Calculated properties

C8H5NiS5 (P2_1, #4), under 1.5 GPa / r2SCAN+D3(BJ) / frequency of the lowest Γ-point optical mode (negative values denote imaginary frequencies): 27.62 cm⁻¹
C6H6S6 (P2_1/c, #14), under uniaxial strain of +2.4% in the [010] direction, other dimensions fixed / LDA (remark: doubtful: a control may not isolate what it is meant to, or may not be quite as described) / harmonic average of the effective mass of holes over crystal directions: 3.791 m₀